Within r2SCAN meta-GGA, LiMg2F5 (P21/m) is found to have a formation energy from the elements of -3.63 eV/atom.
Within r2SCAN+rVV10, the (110) surface of YReB2 (Pnma) is found to have a work function of 3.62 eV.
Ti3Nb2Ge3 (I4/m) was studied in r2SCAN meta-GGA, where its formation energy from the elements equals -0.65 eV/atom.
Within r2SCAN meta-GGA, LuPt2Si2 (C2/m) is found to have a mass density of 12.15 g/cc, a cohesive energy Ec of 6.04 eV/atom and a DOS at the Fermi level of 0.277 per eV per atom.